DFT results

Crystal & Symmetry & Case & Functional & Remark & Result \\
\hline
the gas-phase reaction MoOF4 + Si(OH)3(Si(OH)3) → MoO(Si(OH)3)F3 + SiF(OH)3 & - & second reactant: a molecular model of an oxygen vacancy, which is an Si-Si bond; surface modeled: silica & ωB97X-D3(BJ) & - & length of the first reactant's molybdenum–fluorine bond undergoing reaction 1.84 angstrom; Mo-F Mayer BO (reacting bond, reactant 1) 0.90; Hirshfeld charge q_Mo in reactant 1 1.13 e; length of the Si-Si bond of the second reactant that undergoes reaction 2.32 angstrom; bond order (Mayer) of the second reactant's Si-Si bond involved in the reaction 0.88; Hirshfeld partial charge on Si at the reaction site of the second reactant 0.42 e \\
an O vacancy near the interface of SiO2 on the polar faces of GaN & - & 0.7 Å into the amorphous SiO2 from interface 1, the Ga face, (0001), of GaN against SiO2, total charge +1, reaction: H in the O vacancy → the vacancy + H on a nearby anion & HISS + transition-state theory with a kT/h prefactor & one path at one site in one model; not checked against measurements & log10 of the ZPE-corrected forward rate constant in s⁻¹ at 125 °C -18.0; log10 of the ZPE-corrected forward rate constant in s⁻¹ at 400 °C -5.1; log10 kr (s⁻¹, ZPE-corrected, T = 125 °C) -8.4; log10 kr (s⁻¹, ZPE-corrected, T = 400 °C) 0.5 \\
polar orthorhombic ZrO₂ (space group 29) with cation-site Mg at 3.12% and compensating O vacancies on 1.56% of the O sublattice & - & film orientation (001), +1% biaxial strain, single quasi-random Zr₃₁MgO₆₃ supercell, lowest unconstrained path located for switching 32 formula units & HSE06 on r2SCAN+rVV10 geometries & - & computed bandgap energy (at the transition state) 5.22 eV \\
clean Ru(0001) surface & - & reaction Ru(cymene)(chd) → Ru(cymene)* + chd* (Ru(cymene)(chd) = (1,3-cyclohexadiene)(p-cymene)ruthenium) at a full inhibitor layer of (dimethylamino)trimethylsilane (bound by SiMe3(NMe2) → SiC5H14N* + ½ H2; 1.9 per nm²), less one molecule per cell,, A = 1.57 nm² per cell & r2SCAN+rVV10 & not checked against measurements & reaction energy from the separated reactants to the adsorbed products -1.83 eV \\
reaction 2 Al(CH3)3(g) + 5 MoO2Br2(g) → Mo(s) + 4 MoOBr2(g) + 2 AlBr(g) + 6 CO(g) + 9 H2(g) & - & - & ωB97M(2) with measured sublimation enthalpies & the same calculation in ωB97M-V missed its lab check & reaction enthalpy at 298 K 15.23 eV \\
H_i near the SiO₂/Si-strained Si₀.₇₅Ge₀.₂₅(110) interface & - & 0.6-Å depth in Si₀.₇₅Ge₀.₂₅ relative to interface 2, 2 Si first neighbours at q = +1 versus 1 at q = -1 & HSE & one site in one model; shallow levels aren't counted & stable charge state q at EF = EV (Si₀.₇₅Ge₀.₂₅) 1 e; most stable defect charge when the Fermi energy is at the bottom of the Si₀.₇₅Ge₀.₂₅ conduction band -1 e \\
clean monoclinic HfO₂(1̄11) & - & ordered monolayer of the thiol C7H8S (R-SH → RS* + H*, R = benzyl, H* on a surface anion), molecular coverage 2.29 nm⁻², 1 per periodic cell & r2SCAN+rVV10 on rev-vdW-DF2 geometries & this kind of calculation missed its lab check; such changes were mostly too negative & work function shift relative to the uncoated surface, from the vacuum potential step in the absence of band bending -0.55 eV \\
cubic RhAl (rhodium aluminide) & Pm3̄m, #221 & Ge substituting for Rh at the (110) antiphase boundary, 1/2[11̄1] shift, after a sideways translation away from the ideal geometry & r²SCAN & not checked against measurements & ΔE_seg (site adjacent to the fault plane, nearest position, negative = segregation favored) -1.481 eV \\
H:Si(001)-2×1 & - & band of the twist of SiH2 bonded to two Si (one mode per cell) at the reacting site before the step H* + H* → H2(g) (with one atom from each of two neighbouring top atoms that aren't dimerised (SiH-H and GeH-H); each site atom also has an outer H), in-plane cell area of 2.4 nm² & GGA-PBEsol & not checked against measurements; rough, from few k-points & per-cell infrared absorption intensity summed over x and y in the surface plane 13 km/mol \\
(0001) surface of fluorinated α-Al₂O₃, 15.3 F atoms/nm² & - & ligand transfer F* + AlCl3 → Cl* + AlFCl2, which hands Cl to a top Al atom (originally bonded to 3 O and 3 F), surface area of 1.37 nm² per cell & RPBE//r2SCAN+rVV10 & r2SCAN+rVV10 missed its lab check on barriers; a surface atom is also pulled from its site; the product has a lower form; this method's largest rise lies between other states & max_(i<j) (Ej − Ei) along the reaction path, including desorption 1.96 eV \\
Pca2_1 ZrO₂:Nb with 12.5% Nb and 3.12% charge-compensating vacancies, both on the cation sublattice & - & relaxed lattice parameters and positions (zero stress), one Zr₂₇Nb₄O₆₄ SQS, no configurational averaging & HSE & not checked against measurements & computed bandgap energy (counting any defect levels) 4.61 eV \\
bcc Mo(110) / 3 atomic planes of Ta-terminated rock-salt TaN(111) / CsCl-type NiAl(110) junction & - & layers named in order from the bottom, domain matching 6:5:4 in surface cells, strain within 3.6%, close-packed rows offset in azimuth by 19° then 25° relative to the preceding layer & GGA-PBEsol & the same calculation in r2SCAN missed its lab check; an idealized interface & work of adhesion of the interface between the lower Mo and the TaN layer 5.18 J m⁻²; work of adhesion of the top NiAl on TaN 4.10 J m⁻² \\
unsupported (111) nanosheet comprising 2 cationic layers of orthorhombic Pca21-ZrO₂ & - & polar axis along c, 1×2 cell, 1 O²⁻ moved from the negative to the positive face per 92 Å² cell, face polarity as cut & PBEsol on r2SCAN+rVV10 geometries & not checked against measurements & energy of the parent bulk crystal relative to the bulk monoclinic (P21/c) phase 52.3 meV per cation \\
antipolar Pbca-Hf₀.₅Zr₀.₅O₂ with 3.12% of the host cations replaced by lanthanum and 3.12% by tantalum & - & relaxed lattice parameters and positions (zero stress), one Hf₁₅Zr₁₅LaTaO₆₄ SQS, no configurational averaging & r2SCAN+rVV10 & - & effective coordination number (ECN) of Ta 6.7; mean bond distance of Ta to its bonded neighbours 2.050 angstrom; effective coordination number (ECN) of O 3.4; mean bond distance of O to its bonded neighbours 2.139 angstrom \\
aqueous [VO(OH)(H2O)4]⁺ & - & octahedral, doublet & B3LYP-D4/C-PCM with 12 explicit outer waters & - & average V–O(oxo) bond length 1.594 angstrom; mean bond length ⟨V–OH⟩ 1.953 angstrom; average V–O distance to the coordinated water molecules 2.126 angstrom; mean number of solute–H···OH₂ hydrogen bonds to the outer waters 8.3; mean count of accepted hydrogen bonds from outer-sphere water 3.7 \\
Al in place of Hf paired with a vacancy of O at the 180° domain wall on (100) in polar orthorhombic (Pca21) HfO2 & - & with the tetragonal pattern reversed and the polar layers in register, charge +1, defect at (0, 0, 0) and (-0.25, -0.25, 0.25) of the non-polar parent's cell, 3-fold O site, one defect per 51 Å² of wall & HSE06 on r2SCAN+rVV10 geometries & not checked against measurements; uncorrected for its images' field, which can attract the wall & unsigned energy difference of the defect between the two domains 0.003 eV \\